Computed values

- PdZrMoSe6 [Cm], neutral B interstitial, 27-atom cell: HSEsol D(E) averaged from about 0.4 eV below to about 0.4 eV above EF 0.213 states/eV per atom
- PdScY [Pnma, No. 62], Co incorporated on the Pd sublattice (Co_Pd), substituted fraction x = 1/8: HISS D(E) averaged from about 0.4 eV below to about 0.4 eV above EF 0.781 states/eV per atom
- Al₆CuRu₇ [P4/mmm, No. 123], Ge incorporated on the Al sublattice (Ge_Al) (site 2 of 3), 16.7% Ge doping: HSEsol D(E) averaged from about 0.4 eV below to about 0.4 eV above EF 0.587 states/eV per atom
- IrNbTa₂ [P4₂/mmc, No. 131], neutral vacant Nb site (Va_Nb), supercell size: 32 atoms: SOGGA D(E) averaged from about 0.4 eV below to about 0.4 eV above EF 0.673 states/eV per atom
- Ca2Pd9Sb4 [P-3m1]: OFR2 D(E) averaged from about 0.4 eV below to about 0.4 eV above EF 0.481 states/eV per atom
- RhCeP [I4₁md, No. 109]: HISS D(E) averaged from about 0.4 eV below to about 0.4 eV above EF 0.516 states/eV per atom
- B8 aluminium arsenide: PBEsol D(E) averaged from about 0.4 eV below to about 0.4 eV above EF 0.236 states/eV per atom
- Ta₂Al₄C₅ [C2/m, No. 12]: r2SCAN D(E) averaged from about 0.4 eV below to about 0.4 eV above EF 0.135 states/eV per atom